DFT results

r2SCAN+rVV10 run on RhBi₁₆Ge₁₆Te₄₇ in No. 1 finished: volume = 33 Å^3/atom
r²SCAN run on Al₂Zn₃Sr₃ in No. 63 finished: volume = 26 Å^3/atom